With DFT-r2SCAN, we obtain for hexagonal Ca2Pt7Al12 [No. 174] an average QTAIM atomic volume of Ca of 13.6 Å3, an average QTAIM atomic volume of Pt of 34.7 Å3 and an average QTAIM atomic volume of Al of 7.0 Å3.
With DFT-r2SCAN, we obtain for La3Pd3Ge8 [C2/m] an average QTAIM atomic volume of La of 22.2 Å3, an average QTAIM atomic volume of Pd of 20.4 Å3 and an average QTAIM atomic volume of Ge of 20.8 Å3.
With DFT-r2SCAN, we obtain for monoclinic KPdF5 [No. 15] an average QTAIM atomic volume of K of 19.2 Å3, an average QTAIM atomic volume of Pd of 10.4 Å3 and an average QTAIM atomic volume of F of 15.2 Å3.
Calculations on Mn3GeC [I4/mcm] with DFT-r2SCAN yield an average QTAIM atomic volume of Mn of 10.4 Å3, an average QTAIM atomic volume of Ge of 17.1 Å3 and an average QTAIM atomic volume of C of 9.9 Å3.
With DFT-r2SCAN, we obtain for orthorhombic Sr2Cu5Zn5 [No. 47] an average QTAIM atomic volume of Sr of 18.2 Å3, an average QTAIM atomic volume of Cu of 17.1 Å3 and an average QTAIM atomic volume of Zn of 16.3 Å3.
Calculations on BaPdPtO6 [P312] with DFT-r2SCAN yield an average QTAIM atomic volume of Ba of 25.8 Å3, an average QTAIM atomic volume of Pd of 10.8 Å3, an average QTAIM atomic volume of Pt of 11.7 Å3 and an average QTAIM atomic volume of O of 14.6 Å3.
With DFT-r2SCAN, we obtain for monoclinic Mn2RuSe4 [No. 12] an average QTAIM atomic volume of Mn of 11.4 Å3, an average QTAIM atomic volume of Ru of 15.4 Å3 and an average QTAIM atomic volume of Se of 24.3 Å3.
With r²SCAN+rVV10, we obtain for Cd3PI2Cl [Pm] an average QTAIM atomic volume of Cd of 23.0 Å3, an average QTAIM atomic volume of P of 30.2 Å3, an average QTAIM atomic volume of I of 49.1 Å3 and an average QTAIM atomic volume of Cl of 34.6 Å3.